Q: What does LDA give for PdLi2O2 (space group C2) (remark: doubtful: it includes the strain energy of another functional's geometry)?
A: The enthalpy of formation is -1.6 eV/atom.

Q: What does PBE give for ZnMnPI (space group Cm) ((010)-plane biaxial strain: +0.75%)?
A: The longest P bond length in the first coordination shell is 2.420 angstrom and the strain along the (010) plane normal is -0.441 %.

Q: What does vdW-DF-cx give for VWSe4 (space group P-6m2) (-2.25% strain applied along the [1-100] axis)?
A: The electronic density of states near the Fermi level (within about 0.2 eV) is 0.257 states/eV per atom, the DOS spin polarization near E_F is -26.35 % and the largest on-site spin moment is 0.935 μ_B.

Task: estimate the PBE+U result for MnKRbO2 (space group C2/c).
Answer: magnetic moment 0.0 Bohr magnetons per atom

Q: What does PBE give for AlZnPt (space group F-43m)?
A: The wavenumber of the lowest-lying optical phonon at the Brillouin zone centre (negative if imaginary) is 167.8 1/cm.

Task: estimate the r2SCAN0 result for ordered Sc0.5In0.5N (space group P4/mmm).
Answer: calculated E_g^dir 3.268 eV

Task: estimate the optB88-vdW result for ordered NiGe0.5Si0.5 (space group P21/m).
Answer: calculated band-gap energy 0.0 eV

Q: What does PBE give for SnHfPb2O6 (space group P4/mmm) (2.5 GPa)?
A: The relative change in volume ΔV/V_0 is -1.518 %.